[r²SCAN with HSE06 band edges] Si(110) contacted by Pt2Si: electron Schottky barrier = 0.719 eV, hole Schottky barrier = 0.400 eV; vs experiment: Pt2Si on Si: Schottky barrier for electrons = 0.78 eV (n-type, highest reported value)